Simulation summary

According to r²SCAN on r²SCAN+rVV10 geometries, a free-standing (011) film of 5 cation layers cut from polar orthorhombic (Pmn21) HfO2 (indexed on a 3.4 × 5.1 × 3.8 Å cell, with 2 H2O taken up on each face per 43 Å² cell, faces named by its polarization as cut) (remark: not checked against measurements; the film left that phase as it relaxed, and what it became depends on the search; sensitive to the arrangement of H) has a vacuum level step across the film (positive-polarization side minus negative-polarization side) of 0.40 eV.

According to LDA on r²SCAN+rVV10 geometries, a substrate-free ZrO2 film with a thickness of 8 cation layers, cut parallel to the (001) plane of the polar Pca21 crystal (polar axis c, with 2 H2O taken up on each face and 1 × (H⁺ taken off on the positive face and H⁺ added on the negative face) per 27 Å² cell) (remark: not checked against measurements; sensitive to the arrangement of H) has a vacuum level step across the film (positive-polarization side minus negative-polarization side) of 0.57 eV.

According to PBEsol on r²SCAN+rVV10 geometries, a substrate-free Hf0.5Zr0.5O2 film with a thickness of 4 cation layers, cut parallel to the (111) plane of the polar Pca21 crystal (polar axis c, Hf and Zr in alternate planes, with 1 × (OH⁻ added on the positive face and H⁺ added on the negative face) per 45 Å² cell) (remark: not checked against measurements; sensitive to the arrangement of H) has a vacuum level step across the film (positive-polarization side minus negative-polarization side) of 0.44 eV.